formula	symmetry	theory	result	expt.
RbBeP	P63/mmc	r2SCAN+rVV10	magnetic moment 0.00 μB per atom	-
SO3	P21/c	r2SCAN+D4	formation energy -1.15 eV per atom	formation enthalpy -1.178 eV/atom (β, 298 K)
CuAsP	P2_1/c	r2SCAN	electronic permittivity 17.09; lowest optical vibration at Γ 78 cm⁻¹; highest vibration at Γ, with the longitudinal shift 373 cm⁻¹	-
SrMnAsF	P4/nmm	r2SCAN	formation energy -2.23 eV per atom	-
KCN	R3m	HSE06	static dielectric constant 9.5	KCN (cubic, Fm-3m): static permittivity 6.2 (at 2 MHz)
ordered AsTe0.75S0.25	C2/c	r2SCAN+rVV10	volume 29.9 Å³ per atom	-
La2MgNi2	P4/mbm	phonons alone in PBEsol, at 300 K	mean free path of electrons at 300 K 3.7 nm	-
PtAlSi	Pnma	r2SCAN	width of the hyperbolic range of photon energy 0.00 eV; chroma C* 30; lightness L* 69; redness a* 24; yellowness b* 19; least plasma energy over polarisations 5.57 eV	-